Simulation summary

## Cu1 Li1 O2 (space group #15)
r²SCAN+rVV10 results
theoretical band gap: 0.79 eV

## V3FeB2 (space group Pmm2)
r²SCAN results
theoretical band gap: 0.00 eV